{"formula": "Fe4Al3Si", "sg": "I4/mmm", "xc": "DFT (r2SCAN)", "intermediate-to-maximum principal plasma frequency ratio": 0.70, "α_sol (flat surface) [%]": 47, "T_vis (daylight, 10 nm thick film) [%]": 33, "negative of the ratio of the real to the imaginary part of the permittivity at 633 nm": 0.00, "R(633 nm) [%]": 50, "absolute reflectance anisotropy between polarizations at 633 nm [points]": 5}
{"formula": "SrZnSn", "sg": "P63/mmc", "xc": "DFT (r2SCAN)", "remark": "only rough, in a semimetal", "intermediate-to-maximum principal plasma frequency ratio": 1}
{"formula": "Hf2Zn3", "sg": "Cmcm", "xc": "DFT (r2SCAN)", "intermediate-to-maximum principal plasma frequency ratio": 0.77, "α_sol (flat surface) [%]": 46, "T_vis (daylight, 10 nm thick film) [%]": 36, "negative of the ratio of the real to the imaginary part of the permittivity at 633 nm": 0.08, "R(633 nm) [%]": 48, "absolute reflectance anisotropy between polarizations at 633 nm [points]": 12}
{"formula": "Hf2NbIn", "sg": "Cmcm", "xc": "r2SCAN+rVV10", "intermediate-to-maximum principal plasma frequency ratio": 0.95, "α_sol (flat surface) [%]": 44, "T_vis (daylight, 10 nm thick film) [%]": 25, "negative of the ratio of the real to the imaginary part of the permittivity at 633 nm": 0.00, "R(633 nm) [%]": 51, "absolute reflectance anisotropy between polarizations at 633 nm [points]": 3}
{"formula": "C40 NbGe2", "xc": "DFT (r2SCAN)", "intermediate-to-maximum principal plasma frequency ratio": 0.88, "α_sol (flat surface) [%]": 45, "T_vis (daylight, 200 nm thick film) [%]": 0.00, "negative of the ratio of the real to the imaginary part of the permittivity at 555 nm": 0.00, "R(555 nm) [%]": 58, "absolute reflectance anisotropy between polarizations at 555 nm [points]": 5}
{"formula": "Ca5CuSi3", "sg": "P63/mcm", "xc": "DFT (r2SCAN)", "intermediate-to-maximum principal plasma frequency ratio": 0.54, "α_sol (flat surface) [%]": 49, "T_vis (daylight, 200 nm thick film) [%]": 0.00, "negative of the ratio of the real to the imaginary part of the permittivity at 555 nm": 0.00, "R(555 nm) [%]": 53, "absolute reflectance anisotropy between polarizations at 555 nm [points]": 12}
{"formula": "Fe5Sn2B", "sg": "I4/mcm", "xc": "DFT (r2SCAN)", "intermediate-to-maximum principal plasma frequency ratio": 1, "α_sol (flat surface) [%]": 38, "T_vis (daylight, 10 nm thick film) [%]": 25, "negative of the ratio of the real to the imaginary part of the permittivity at 633 nm": 0.32, "R(633 nm) [%]": 61, "absolute reflectance anisotropy between polarizations at 633 nm [points]": 3}
{"formula": "NiRu2Al3", "sg": "Cmmm", "xc": "DFT (r2SCAN)", "intermediate-to-maximum principal plasma frequency ratio": 0.92, "α_sol (flat surface) [%]": 45, "T_vis (daylight, 10 nm thick film) [%]": 33, "negative of the ratio of the real to the imaginary part of the permittivity at 633 nm": 0.08, "R(633 nm) [%]": 50, "absolute reflectance anisotropy between polarizations at 633 nm [points]": 7}
{"formula": "P-Ti3AlC", "xc": "DFT (r2SCAN)", "intermediate-to-maximum principal plasma frequency ratio": 1, "α_sol (flat surface) [%]": 50, "T_vis (daylight, 200 nm thick film) [%]": 0.00, "negative of the ratio of the real to the imaginary part of the permittivity at 555 nm": 0.00, "R(555 nm) [%]": 54, "absolute reflectance anisotropy between polarizations at 555 nm [points]": 0}
{"formula": "TaGa2", "sg": "Cmmm", "xc": "DFT (r2SCAN)", "intermediate-to-maximum principal plasma frequency ratio": 0.89, "α_sol (flat surface) [%]": 46, "T_vis (daylight, 10 nm thick film) [%]": 21, "negative of the ratio of the real to the imaginary part of the permittivity at 633 nm": 0.00, "R(633 nm) [%]": 53, "absolute reflectance anisotropy between polarizations at 633 nm [points]": 3}
{"formula": "PaSc2Fe", "sg": "Pnma", "xc": "DFT (r2SCAN)", "intermediate-to-maximum principal plasma frequency ratio": 0.96, "α_sol (flat surface) [%]": 43, "T_vis (daylight, 200 nm thick film) [%]": 0.00, "negative of the ratio of the real to the imaginary part of the permittivity at 555 nm": 0.00, "R(555 nm) [%]": 52, "absolute reflectance anisotropy between polarizations at 555 nm [points]": 4}
{"formula": "HfSe", "sg": "P-6m2", "xc": "DFT (r2SCAN)", "remark": "only rough, in a semimetal", "intermediate-to-maximum principal plasma frequency ratio": 0.74}